First-principles data

HISS run on HfTi3Mn3Ir in Pmmm (remark: doubtful: the cells may be in different spin or electronic states, so their differences needn't come from the stated change) finished: magnetic moment per atom = 0.21 μB per atom
LDA run on MnCoPt2Ni2 in P2/m, (001) surface, 12.7 Å film finished: magnetic moment per atom = 1.16 μB per atom
HSE12 run on BaSr2FeO5, (010) film, about 12 Å thick (on the ordered crystal's own axes), with Se for the outermost O finished: magnetic moment per atom = 0.56 μB per atom
HSE06 run on orthorhombic GdNiO3(1 0 0) slab, film thickness 10.9 Å finished: magnetic moment per atom = 1.60 μB per atom
PBEsol run on Ti2MnPd3Cd2 in Fmmm (remark: doubtful) finished: magnetic moment per atom = 0.10 μB per atom
WC run on AgNi2GaF8 in Cmmm, (010) surface, 10.1 Å film finished: magnetic moment per atom = 0.33 μB per atom
HISS run on LaCoNiAs2(1 0 0) slab in I-4m2, film thickness 8.1 Å finished: magnetic moment per atom = 0.33 μB per atom
PBEsol run on Ca5Ir3S4O8 in Amm2 finished: magnetic moment per atom = 0.04 μB per atom
PBEsol run on Fe5Pt4Pd(1 1 0) slab in P4/mmm, film thickness 7.6 Å finished: magnetic moment per atom = 1.70 μB per atom
r2SCAN run on CePd2Si2, (100) film, about 8 Å thick, with Ca for the outermost Ce finished: magnetic moment per atom = 0.06 μB per atom
r2SCAN run on HfVO4 in Pmmm finished: magnetic moment per atom = 0.17 μB per atom
r2SCAN+rVV10 run on LaCo2P2(1 0 0) slab in P4/nmm, film thickness 6.0 Å (remark: doubtful) finished: magnetic moment per atom = 0.23 μB per atom
LDA run on VOCl in Pmmn finished: magnetic moment per atom = 0.67 μB per atom
r2SCAN run on ZrFe4Si2(0 0 1) slab in P4_2/mnm, film thickness 9.2 Å finished: magnetic moment per atom = 1.43 μB per atom
PBEsol run on Hf2Co6B in Fm-3m finished: magnetic moment per atom = 0.22 μB per atom
r2SCAN run on Co2Ag5Al in P4mm finished: magnetic moment per atom = 0.36 μB per atom
HSE06 run on GdPd2Ge2 in Fmmm finished: magnetic moment per atom = 1.44 μB per atom
r2SCAN run on Fe6Co5Ni, (10-10) film, about 10 Å thick ({211} on the underlying cubic axes), with Ru for the outermost Fe (remark: doubtful: this method may have relaxed the cell to another structure than the given one) finished: magnetic moment per atom = 2.24 μB per atom
BEEF-vdW run on TiCo3, (0001) film, ca. 8 Å thick, outermost titanium exchanged for tantalum finished: magnetic moment per atom = 0.66 μB per atom
HISS run on CoNi4(1 0 1) slab in I4/m, film thickness 8.8 Å (remark: doubtful: the cells may be in different spin or electronic states, so their differences needn't come from the stated change) finished: magnetic moment per atom = 1.11 μB per atom
r2SCAN run on CoGe(1 0 0) slab in Pnma, film thickness 13.4 Å (remark: doubtful: the cells may be in different spin or electronic states, so their differences needn't come from the stated change) finished: magnetic moment per atom = 0.51 μB per atom
AM05 run on Ni2PtF8, (001) film, thickness ≈ 8 Å, indices referred to the ordered cell (remark: not the ground state) finished: magnetic moment per atom = 0.36 μB per atom
r2SCAN run on Y5MoWS12 in C2 (remark: doubtful: a missing or small moment may come from starting with too little spin, or none) finished: magnetic moment per atom = 0.05 μB per atom
r2SCAN run on Co2CuAg3Al4 in Amm2 finished: magnetic moment per atom = 0.38 μB per atom
PBEsol run on CoPd2 in C2/m finished: magnetic moment per atom = 0.87 μB per atom
HSE06 run on BaV2CoO8 in P-3 finished: magnetic moment per atom = 0.08 μB per atom
HSE06 run on Y2FeAl6 in Fm-3m (remark: doubtful) finished: magnetic moment per atom = 0.25 μB per atom
r2SCAN run on RuCoNi(1 0 0) slab in C2/m, film thickness 5.2 Å finished: magnetic moment per atom = 1.15 μB per atom
HSE06 run on Ta8Rh, (110) film, ca. 14 Å thick, outermost tantalum exchanged for vanadium finished: magnetic moment per atom = 0.87 μB per atom
MS0 run on RhMnSe4 in P2/m finished: magnetic moment per atom = 0.46 μB per atom
HSE06 run on CrAl4(1 0 1) slab in I4/m, film thickness 12.1 Å finished: magnetic moment per atom = 0.55 μB per atom
r2SCAN run on Zr2VSi2(1 0 0) slab in P4/mbm, film thickness 13.3 Å finished: magnetic moment per atom = 0.44 μB per atom